First-principles data

- Ti4Co2Ga5 [P2/m]: r²SCAN electrons per atom (filled shells, Ti 3d) 2.9, band centre from the Fermi level (filled shells, Ti 3d) -1.96 eV, electrons per atom (filled shells, Co 3d) 7.8, band centre from the Fermi level (filled shells, Co 3d) -2.34 eV, electrons per atom (filled shells, Ga 4s) 1.1, band centre from the Fermi level (filled shells, Ga 4s) -6.71 eV
- BaB2S4 [R-3]: r²SCAN+rVV10 energy above hull 34 meV/atom, cohesive energy 5.01 eV/atom, density 2.83 g/cm³
- Ni5Ga3Sn2 [Cmcm]: r²SCAN electrons per atom (filled shells, Sn 5s) 1.4, band centre from the Fermi level (filled shells, Sn 5s) -8.13 eV, electrons per atom (filled shells, Sn 5p) 2.8, band centre from the Fermi level (filled shells, Sn 5p) -4.07 eV
- RhPdCuSn [F-43m]: r²SCAN states at Fermi level with spin-orbit coupling 0.58 per eV per atom
- Ti2VPtN [P4/mmm]: r²SCAN (remark: metallic, and in good metals electrons carry most of the heat) bulk over shear modulus 1.79, longitudinal sound speed 6.51 km/s, transverse sound speed 3.68 km/s, mean sound speed 4.10 km/s, Debye temperature 516 K, minimum lattice thermal conductivity 1.4 W/(m K)
- NbI2Br2 [Immm]: r²SCAN+rVV10 field gradient Vzz (Nb) 1.04 ×10²¹ V/m², field gradient's asymmetry (Nb) 0.06, quadrupole coupling size (Nb) 8.05 MHz, highest NQR line (Nb) 1.34 MHz, field gradient Vzz (Br) 11.9 ×10²¹ V/m², field gradient's asymmetry (Br) 0.24
- Hf2NbGa2 [P4/mbm]: r²SCAN magnetic moment 0.00 μB/atom
- C13H14N4O5 [P-1]: r²SCAN+rVV10 shifted to the HSE06 gap refractive index at 589 nm (at 35° from a) 1.53, refractive index at 589 nm (at 45° from b) 2.02, refractive index at 589 nm (at 48° from b) 2.49